Simulation summary

With PBEsol, we obtain for the (11-20) facet of C2 Ga2 Ta1 Ti3 (space group P3m1, no. 156) (7.6 Å film) a surface energy γ of 2.77 J/m².
With PBEsol, we obtain for a neutral Al vacancy (site 3 of 6) in Al6 As3 Ga1 P4 (space group R3m, no. 160) (42-atom cell, from the pure elements) (remark: doubtful) an E_form of 5.01 eV.
Calculations on K1 Sb1 Sr1 (space group P6_3/mmc, no. 194) with HSE06 yield a calculated direct band gap of 1.071 eV and a directionally averaged hole effective mass (harmonic mean) of 0.179 m_0.
Calculations on a neutral Si vacancy in Cu4 Sc3 Si2 (space group P-62m, no. 189) (27-atom cell) with HSE06 yield a N(E) within ~0.4 eV of EF of 0.397 states/eV per atom.
With HISS, we obtain for the (010) facet of Co1 N3 Ra1 (space group C2/m, no. 12) (8.9 Å film) a calculated band gap Eg of 0.56 eV.
Calculations on the (10-10) facet of As2 La1 Li3 (space group P-3m1, no. 164) (18.7 Å film) with AM05 (remark: doubtful: it includes the strain energy of another functional's geometry) yield a surface energy γ of 1.19 J/m².
Calculations on an I-for-Te substitution (next to 3 Ge and 3 Sb) in Ge1 Sb2 Se2 Te2 (space group Cm, no. 8) (1 in 12) with LDA (remark: doubtful: it includes the strain energy of another functional's geometry) yield a ΔE_sub of 0.00 eV.
With PET-OMat-S (machine-learned potential), we obtain for Cs3 Gd4 Rb1 Se8 (space group R-3m, no. 166) a G_VRH of 20.11 GPa, a Young's modulus E in the Hill approximation of 50.25 GPa, an elastic stiffness c11 of 62.06 GPa, an elastic stiffness c12 of 17.93 GPa, an elastic stiffness c13 of 19.49 GPa and an elastic stiffness c33 of 62.80 GPa.
With r2SCAN+SOC, we obtain for Ga4 Mg1 Yb1 (space group P-6m2, no. 187) a N(E) within ~0.2 eV of EF of 0.881 states/eV per atom.
Calculations on O8 Se3 Te1 (space group Pm, no. 6) with r2SCAN+D3(BJ) (remark: doubtful: the cell and its end members may not have kept one structure) yield a formation energy referenced to the Pmc21 phases of SeO2 and TeO2 of -0.028 meV/atom.
Calculations on a (100)-oriented film of Br5 P1 Rb2 (about 12 Å thick (on the ordered crystal's own axes), with Cl for the outermost Br) with HLE17 yield an ionization energy of 7.19 eV.
With r2SCAN, we obtain for a sheet of ZnMoO4 (space group C2/c) (1 layer) an electron affinity (EA) of 4.60 eV.
Calculations on the (110) facet of Br1 I4 Na5 (space group I4/mmm, no. 139) (12.7 Å film) with r2SCAN yield an electron affinity (EA) of 1.74 eV.
Calculations on a Pb-for-Al substitution (next to 6 Al, 2 Pt and 6 Rh) in Al6 Pt1 Rh5 (space group C2/m, no. 12) (1 in 18) with PBEsol yield a ΔE_sub of 3.62 eV.
Calculations on the (111) facet of vacancy-ordered double perovskite Rb2ZrCl6 (17.5 Å film) with BEEF-vdW yield a calculated band gap Eg of 3.76 eV.
Calculations on Cu2GeS2Se (space group Imm2) with WC yield a N(E) within ~0.4 eV of EF of 0.096 states/eV per atom.